Computed values

## amorphous Ga2O3, O atom (bonded to 3 Ga; 3.41 Å from the defect) at an O vacancy holding one H (charge -1; as H on metal; the missing O was bonded to 3 Ga; nearest metals Ga at 1.4 Å, Ga at 1.5 Å, Ga at 2.6 Å, Ga at 2.8 Å and Ga at 3.4 Å)
r²SCAN results
remark: such values missed their lab check; a learned potential made the glass; the structure isn't a minimum in HSE06; metals trap two of the electrons
nuclear quadrupole coupling constant C_Q of ¹⁷O: 6.10 MHz
η (EFG): 0.55

## (Ca, Mo) co-doped monoclinic ZrO2 (P21/c) with 6.25% Ca and 6.25% Mo on the cation sites, unstressed, disorder represented by a single Zr28Ca2Mo2O64 quasirandom cell
r²SCAN+rVV10 results
remark: not checked against measurements
shortest lattice parameter of the pseudocubic cell: 5.126 Å
intermediate pseudocubic lattice parameter: 5.239 Å
largest pseudocubic lattice parameter: 5.278 Å

## (1 1 0) CHf surface in Fm-3m, 16.4 Å slab model cleaved across an interlayer gap of 1.64 Å, relaxed with (1×1) periodicity, each face ending in Hf and C, C atom 1.51 Å deeper than the atom nearest the vacuum
r²SCAN results
out-of-plane displacement Δz from the bulk site (positive outward): 0.08 Å
magnitude of the lateral shift from the unrelaxed bulk position: 0.00 Å
Bader charge: -2.02 e
minimum C-Hf distance: 2.17 Å

## alpha-Ge, S_{Ge}-C_{Ge}, at the measured lattice, charge 0, atom: S with 3 Ge at 2.40 Å, part of the defect
r²SCAN results
S Bader charge q (ground state): -0.74 e

## oxygen vacancy with adjacent nitrogen substitution (2 N for 2 O) close to the interface of amorphous SiO2 on amorphous InGaZnO4 (model 2), d_int = 2.3 Å (in a-InGaZnO4, from interface #1)
HSE results
remark: one site in one model; the defect moves or rebonds away from this site; an unsure charge correction; a lower structure may be missing; involves a charge at which two N have bonded as N2 or its anion; its depth differs with its charge; not checked against measurements
reaction energy of passivation referenced to N2 and O2 molecules (exothermic < 0), Fermi level at amorphous InGaZnO4 mid-gap: 2.97 eV

## wurtzite AlN in P63mc, Hf on Al's site next to S on N's site, in its lowest form at each charge
HSE results
remark: not checked against measurements
lowest principal value of the defect elastic dipole, q = +1, Fermi energy at the valence-band maximum (expansion positive): 25.1 eV
intermediate principal value of the elastic dipole tensor (positive = expansive) for charge state +1, Fermi level at the VBM: 27.9 eV
P1 in the +1 charge state for EF = Ev (elastic dipole principal values ordered P1 ≥ P2 ≥ P3, positive for dilatation of the crystal): 28.4 eV

## the reaction Pt(CH2CHCH2)(CH2CHCH)* → Pt(CH2CHCH2)* + CH2CHCH* on Pt(111)
harmonic transition-state theory on r²SCAN+rVV10//rev-vdW-DF2 results
remark: the same calculation in rev-vdW-DF2 missed its lab check on barriers
log10 of the forward rate constant in s⁻¹ at 200 °C: 9.1
log10 of the forward rate constant in s⁻¹ at 300 °C: 9.7
log10 of the forward rate constant in s⁻¹ at 400 °C: 10.2
log10 of the reverse rate constant in s⁻¹ at 300 °C, per site at unit coverages: 8.8

## bixbyite O3Y2, V_{Y}-Zr_{Y}, charge -1, spin 1/2, on the Y site with 6 O at a mean 2.28 Å and the Y site with 6 O at a mean 2.28 Å, about C1 symmetry, nucleus: O with 4 Y at 2.26 to 2.32 Å, 2.79 Å from the atom with the most spin
DD-PBE0 on HSE06 geometries results
remark: this charge is never the stable one
¹⁷O isotropic hyperfine coupling constant: -6.16 MHz
anisotropic part b of the ¹⁷O hyperfine interaction (A∥ = a_iso + 2b): -6.79 MHz
nuclear quadrupole coupling constant of ¹⁷O: -1.22 MHz
Voronoi atomic spin population ρ: 0.037 electrons

## an extra Ti atom in amorphous Si2N2O, mean over cells' lowest sites
r²SCAN+rVV10 on r²SCAN geometries results
remark: not checked against measurements; a learned potential made the glass; the guest binds to a flaw of the glass in some cells; inside a band
trap level Et − Ev (2+/3+): -0.57 eV

## HfO2:Gd (Pca2₁, 6.25% cation-site substitution, 1.56% of O sites vacant for charge balance), epitaxially strained to the (001) plane of the polar phase at -2% biaxial strain, in its own lowest-energy orientation, single Hf30Gd2O63 SQS
HSE06 on r²SCAN+rVV10 geometries results
remark: not checked against measurements; 4f levels left out
highest occupied level relative to that of the polar Pca2_1 film, aligned at the anions: -0.08 eV
conduction-band offset relative to the polar Pca21 film (anion-aligned): -0.03 eV

## CH3CHCH2N(CH3)CH3(a) → CH3N(CH3)CH2CHCH2(a) + H(a) on the Al-terminated (10-11) face of Ni2Al3
r²SCAN+rVV10//rev-vdW-DF2 results
remark: not checked against measurements
surface reaction energy ΔE, each adsorbate in its own cell: -0.18 eV

## aqueous In(OH)2(H2O)-PH2 + OH⁻ reaction (In–P cleavage, InP cluster model), microsolvated with 1 extra H2O, 1 mol·L⁻¹ etchant, hydrolysis mechanism
B3LYP-D4/C-PCM results
remark: this method missed its lab check; the metal has fewer neighbors than in many solids, so may react far more easily than its film; the metal may hold too few waters; with so few waters the barrier may be far off; ωB97M-V's barriers on metals are below measured ones
Gibbs free energy increase at 25 °C between the two points that define the ωB97M-V barrier: 129.0 kJ mol⁻¹

## Ru in P6_3/mmc, pair of hydrogen and oxygen interstitials, 96-atom host supercell
PBEsol on rescaled r²SCAN geometries results
remark: not checked against measurements
binding energy of the lowest-energy configuration found (positive = attractive): -0.004 eV

## (2×1) O/W(110) surface (1/2 ML O in 3-fold hollows) with an additional 3.5 adsorbed Cl per nm², reaction 1/2 Cl2(g) → Cl(surface), 1.13 nm² supercell
RPBE//r²SCAN+rVV10 results
remark: r2SCAN+rVV10 missed its lab check
average reaction energy from zero to this coverage: -1.81 eV

## a free-standing (101) film of 6 cation layers cut from tetragonal (P42/nmc) Hf0.5Zr0.5O2, indexed on a 3.6 × 3.6 × 5.2 Å cell, Hf and Zr in alternate planes, bare, doped with 2 Sm for Hf and 1 O vacancy per 45 Å² cell, dopants in the middle layers
one-shot HSE06 on r²SCAN+rVV10 orbitals and geometries results
remark: not checked against measurements; the doped film is only metastable; the k-mesh can miss a band edge; 4f levels left out
ionization energy of the surface with the higher vacuum level: 7.89 eV
ionization potential (IP) at the face with the lower vacuum level: 7.38 eV
depth of the conduction band minimum below the higher of the two surface vacuum levels: 2.68 eV
electron affinity of the surface with the lower vacuum level: 2.16 eV
computed energy gap (counting any surface states): 5.22 eV

## amorphous ternary oxide containing indium and zinc in a mole ratio of 2 to 1, In atom (bonded to 6 O; 3.80 Å from the defect) at an O vacancy holding two H (charge +2; as one H on metal and a hydroxyl; the missing O was bonded to 4 In; nearest metals In at 1.9 Å, In at 2.0 Å, In at 2.4 Å, In at 2.6 Å and In at 3.3 Å)
LAK on r²SCAN geometries results
remark: such values missed their lab check, which had only other elements; a learned potential made the glass; includes a lasting rearrangement of the glass; the sign means little, as η is near 1
¹¹⁵In C_Q: 194 MHz

## ZnO(0001) (wurtzite, hydroxylated, 5.6 bridging OH/nm²), surface O atom (bonded to H and Zn; accepting an H bond from N, accepting an H bond from O; 0.6 Å above the adsorbate-free surface's top heavy atom; one of 2 alike) beside intact adsorbed NH3, θ = 0.92 nm⁻²
HSE06 ΔSCF on r²SCAN+rVV10 geometries results
remark: the slab has an unscreened polarization field; the slab's own field lowers the top's lines by roughly 0.2 eV against the substrate's; a bond of the surface opens
O 1s core-level binding energy (CLBE, from the surface's pre-adsorption vacuum level, aligned to one measured peak): 533.79 eV
O 1s CLS relative to the substrate component: 0.68 eV

## lone W adatom on 3% biaxially compressed Ag(111)
RPBE results
remark: not checked against measurements
Ed (hopping, easiest direction): 0.017 eV

## capacitor at V = 0 (film: wurtzite Al0.67Sc0.33N (0001), both electrodes: TiN (111) with Ti termination), 8 cation planes thick, ordered alloy with zigzag chains of the rarer cation, rock-salt TiN strained to fit the film, single domain, with Ga in place of all the outermost cations at its top interface, polarized away from the top interface
PBEsol with a finer k-mesh on r²SCAN+rVV10 geometries results
remark: the same calculation in HSE06 missed its lab check; the electrode is strained by up to 5.6%; an interface reacted; carriers spilled into the film in r2SCAN+rVV10, so barriers and fields reflect a pinned band edge, not the interface
Φn (P pointing away from the interface): -0.75 eV
conduction-band offset from the electrode Fermi level (P toward the interface): 1.63 eV
hole barrier height for polarization directed away from the interface: 3.86 eV
depth of the valence-band maximum below the electrode Fermi level (P toward the interface): 1.49 eV

## N5Ta3 in Cmcm, Se_{N} center, 8f site, 3-fold Ta coordination, ⟨d⟩ = 2.01 Å
r²SCAN results
Bader charge of the Se atom in charge state +5: 0.63 e
Bader charge of the Se atom in charge state +3: -0.15 e
Bader charge of the Se atom in charge state +1: -0.88 e

## glassy SiO_x at x = 1.5 (Si44O66 structural model), one HF molecule
r²SCAN on r²SCAN+rVV10 geometries results
remark: not checked against measurements; the glass is a bond-switching model; in some cells a lower path may be missing
energy barrier for permeation from the gas phase to the highest saddle point on the most favourable path through the glass, median across 5 simulation cells: 0.20 eV
median migration energy Em of 5 model cells (deepest site to the peak of the lowest-barrier path across the glass): 0.67 eV

## Pt(111)/w-AlN(0001)/Pt(111) capacitor in short circuit, 8 cation planes thick, fcc Pt strained to fit the film, abrupt single-domain model, with 1 N removed and 1 O added for each outermost cation at its top interface, polarized away from the top interface, at the interface that the polarization points toward
r²SCAN+rVV10 results
remark: not checked against measurements; an electrode reconstructed
interlayer spacing between the last cation layer of the film and the first electrode layer: 2.36 Å
electrode rumpling (first atomic layer): 0.15 Å
σ_Bader (electrode half next to the interface): -6.92 e/nm²
mean Bader charge q_Bader of the film's outermost N: -2.36 e
maximum vertical offset Δz of the film's N from its outermost cations (positive toward the electrode): -0.62 Å

## (Sr, Nb) co-doped monoclinic Hf0.5Zr0.5O2 (P21/c) with 6.25% Sr and 12.5% Nb on the cation sites, unstressed, disorder represented by a single Hf13Zr13Nb4Sr2O64 quasirandom cell
GGA-PBEsol results
remark: not checked against measurements
shortest lattice parameter of the pseudocubic cell: 5.130 Å
intermediate pseudocubic lattice parameter: 5.209 Å
largest pseudocubic lattice parameter: 5.283 Å

## aqueous-phase reaction of HF and H3O⁺ with the Si cluster model SiH(SiH3)(OH)-SiH3 that breaks the Si–Si bond, 3 additional explicit water molecules, 1 M preassociated etchant, associative pathway
ωB97M-V/SMD//B3LYP-D4 results
remark: this method missed its lab check
Gibbs energy change ΔG for forming the prereaction complex from the separated reactants at 25 °C: 21.6 kJ mol⁻¹
Gibbs free energy of the first transition state (Si-F bond formation and H transfer) relative to the separated reactants at 25 °C: 79.0 kJ mol⁻¹
G_rel of the 1st intermediate (adduct, T = 25 °C, referenced to separated reactants): 64.8 kJ mol⁻¹
free energy of intermediate 2 (an adduct) with respect to the isolated reactants at 25 °C: 17.2 kJ mol⁻¹
Gibbs energy of the third transition state relative to the separated reactants (Si-Si breaks and 2 H transfers, 25 °C): 108.2 kJ/mol
ΔG of the product complex vs. separated reactants (25 °C): -100.4 kJ mol⁻¹